{"compound": "amorphous InGaZnO4 (a-InGaZnO4)", "system": "In atom (bonded to 5 O; 3.80 Å from the defect) at an O vacancy holding two H (charge +2; as one H on metal and a hydroxyl; the missing O was bonded to 1 In, 1 Ga and 1 Zn; nearest metals Ga at 1.8 Å, In at 2.4 Å, Zn at 2.5 Å, Zn at 3.0 Å and Ga at 3.6 Å)", "method": "r²SCAN", "remark": "such values missed their lab check, which had only other elements; a learned potential made the glass", "quadrupole coupling C_Q of ¹¹⁵In [MHz]": 170, "field-gradient asymmetry η": 0.71}